Calculated properties

Compound & Space group & Case & Method & Remark & Result \\
\hline
CuIn$_{2}$PS$_{2}$ & #119 & (1 0 0) face, slab thickness = 8.0 Å & PBE+D3(BJ) & - & ionization energy 4.71 eV \\
In$_{2}$GaAlO$_{4}$ & #164 & neutral Al self-interstitial, relative to the pure elements, supercell of 32 atoms & revPBE & doubtful: it includes the strain energy of another functional's geometry & energy of formation 2.37 eV \\
FeOCl & Pmmn & - & LDA+U & not the ground state & magnetic moment 1.67 Bohr magnetons per atom \\
MoSi$_{4}$C$_{5}$ & #156 & N incorporated on the C sublattice (site 3 of 5), 1/20 substitution & PBE & - & DOS within ~0.4 eV of E$_{F}$ 0.256 states/eV per atom \\